Computed values

tetragonal gold aluminum sulfide AuAlS₂ (space group I4̄2d) was studied in DFT-r2SCAN, where its magnetization M equals 0.00 μB/atom.

The (110) surface of La2Sb3Te (space group P-4m2) was studied in r2SCAN+rVV10, where its E_surf equals 0.37 J m⁻².

Within DFT-r2SCAN, monoclinic lithium platinate (space group C2/m) is found to have a bulk modulus of 118 GPa.

Within DFT-r2SCAN, FeB-type zirconium monogermanide is found to have a heat of formation of -0.88 eV/atom.